Simulation summary

A (311)-oriented surface of ZrPtCu4 in F-43m was studied in r2SCAN+rVV10, where its E_surf equals 2.3 J m-2.
Within DFT-LDA, potarite (PdHg) is found to have a bulk elastic modulus of 167 GPa.
Within r2SCAN+rVV10, Hf2TiO6 in Pbcn is found to have an area-weighted mean surface energy from the Wulff construction of 1.589 J m-2, an equilibrium morphology flatness of 1.12, a degree of elongation of the equilibrium particle shape of 1.04 and an energy of formation of a 5 nm nanocrystal of -3.535 eV/atom.
Within a hydrogen-like model (on r2SCAN's band mass), Sb_Ca in orthorhombic inverse perovskite Ca3GeO in Pnma (remark: a hydrogen-like estimate) is found to have an acceptor charge transition level referenced to the VBM of 0.00 eV.
Within HSE06+D3, Pt4Te3Cl4 in P-1 is found to have a computed minimum direct energy gap of 1.26 eV, a computed E_g (with SOC) of 1.00 eV, a ρ of 8.27 g/cm³ and a formation energy ΔE_cp relative to the most competing phases of 72 meV atom⁻¹.
Within r2SCAN+rVV10, a (103)-oriented surface of HfGeTe3 in Pnma is found to have an E_surf of 0.2 J m-2.
A (010)-oriented surface of AgZnGaTe3 in Cc (against: TiO2) was studied in r2SCAN+rVV10, where its semilocal IP equals 4.96 eV and its semilocal EA equals 4.31 eV.
Within r2SCAN meta-GGA, PbB2Se4 in P2_1/c is found to have a r2SCAN-calculated ε_inf of 7.61.
Within r2SCAN meta-GGA, cubic antiperovskite Sr3BiN is found to have a bulk elastic modulus of 48 GPa.
Within r2SCAN meta-GGA, PmIrSi2 in Cmcm (remark: 4f levels left out) is found to have a computed electronic band gap of 0.0 eV.
Within r2SCAN meta-GGA, a (111)-oriented surface of L21 ScPt2Sn is found to have an E_surf of 1.0 J m-2.
ZrNiAu in Pnma was studied in r2SCAN meta-GGA, where its E_form equals -0.5 eV/atom.
Within r2SCAN meta-GGA, Hf2CoPd in Fm-3m is found to have a V/N of 17 Å³ per atom.
A (141)-oriented surface of K3Au5In in Imma was studied in r2SCAN meta-GGA, where its electron work function equals 3.0 eV.
Within r2SCAN meta-GGA, TaAlB in Cmcm is found to have an elastic shear modulus of 139 GPa and a tensile modulus of 341 GPa.
CdGaSbTe in Pmn2_1 was studied in r2SCAN meta-GGA, where its net magnetic moment μ equals 0.0 Bohr magnetons per atom.
Within r2SCAN+U, Ca24Co5TiO36 in P-3 (remark: the magnetic order is undecided) is found to have a maximum on-site magnetic moment of 1.06 μB, a saturation magnetization of 0.01 T and a min(E_non-FM) − E_FM of -1 meV per magnetic atom.
Within r2SCAN meta-GGA, Ca6RuO8 in Fm-3m is found to have an elastic shear modulus of 71 GPa and a tensile modulus of 176 GPa.
Li3ScBi2 in P-3m1 was studied in r2SCAN meta-GGA, where its surface energy γ of the lowest-energy face in its most stable termination equals 0.45 J m-2.
BiGaTeO6 in P-31c was studied in r2SCAN+rVV10, where its E_form equals -1.6 eV/atom.
Cl_i in BaSrO2 in R-3m was studied in r2SCAN meta-GGA (remark: with one O atom pushed out of its site), where its relaxation volume Ω_rel of an interstitial chlorine atom equals 33.6 Å^3.
Sr4Hf3TiO12 in P-1 was studied in r2SCAN meta-GGA, where its elastic shear modulus equals 94 GPa and its tensile modulus equals 238 GPa.
Within DD-RSH-CAM, Bi2OSe2 in P4/nmm is found to have a computed E_g (DD-RSH-CAM) of 0.90 eV.
Mg4TiN4 in P-1 was studied in derived from HSE06, and from the study of doping limits (r2SCAN, against HSE06's band edges), where its separation of the n-type and p-type Fermi-level pinning energies equals 2.15 eV.
Interstitial F in MgCd4Se5 in I-4 was studied in the study of a defect (r2SCAN+rVV10, against HSE06's band edges), where its mid-gap defect formation energy in the most favourable chemical-potential limit equals 1.55 eV and its interstitial E_f at E_F = E_g/2 (elemental chemical potential) equals -2.82 eV.
Bi3SbSe6 in R3m was studied in HSE06 hybrid DFT, where its computed electronic band gap equals 0.7 eV.
Within r2SCAN meta-GGA, a (131)-oriented surface of Ti3AlO in Cmcm is found to have an E_surf of 2.0 J m-2.
La7YAl8O24 in Pm-3m was studied in HSE06 hybrid DFT, where its net magnetic moment μ equals 0.0 Bohr magnetons per atom.
Within r2SCAN meta-GGA, palmierite-type Ba3Nb2O8 in R-3m is found to have a r2SCAN-calculated ε_inf of 3.56.
Within r2SCAN meta-GGA, the (001) surface of Mg6PtAg5 in Cmmm is found to have an E_surf of 1.1 J m-2.
Within r2SCAN+rVV10, La2RuIn8 in P4/mmm is found to have a ρ of 7.90 g/cm³, a formation energy ΔE_cp relative to the most competing phases of 4 meV atom⁻¹, a cohesive energy per atom of 3.80 eV/atom and a total density of states (TDOS) at E_F of 0.37 per eV per atom.
BiInS2 in P21/m was studied in HSE06 hybrid DFT, where its computed electronic band gap equals 0.2 eV.